Within hybrid DFT (HSE06), Al2 Ba1 O6 Sn1 (space group P4/mmm) (on the lattice of BaTi2SnO6) is found to have a calculated Eg of 0.00 eV.